Calculations on Ir3Pb2Al (P4/mmm) with HSE06 hybrid DFT yield an energy of formation of -0.01 eV per atom.
Calculations on ordered Hg0.25Zn0.75S0.25Te0.75 (Amm2) with DFT (PBEsol) yield an energy of formation of -0.38 eV per atom.
With DFT-LDA, we obtain for CePdSb (P6_3/mmc) an energy of formation of -0.90 eV per atom.
Calculations on Hg5SeTe4 (I-4) with PET-OMAD-S (machine-learned potential) yield an energy of formation of -0.15 eV per atom.